Computed values

compound	symmetry	case	functional	room-temperature width of the acceptor's emission band [eV]
Ge4Se3S	No. 31	point defect Ga_Ge	the study of a defect (r2SCAN, along one configuration coordinate)	0.15
CsRe6Se8I3	No. 14	point defect As_Se	the study of a defect (r2SCAN+rVV10, along one configuration coordinate)	0.17